Calculated properties

Sr2PdZnSi6 (strontium palladium zinc silicide) in No. 8, at p = 10 GPa
functional: rVV10
density of electronic states g(E) within roughly 0.2 eV on either side of the Fermi level: 0.221 states/eV per atom